PBE+U gives orthorhombic RhMnAgO4 in Imma, No. 74 a lattice constant a of 6.075 Å, a lattice constant b of 6.292 Å and a lattice constant c of 9.094 Å.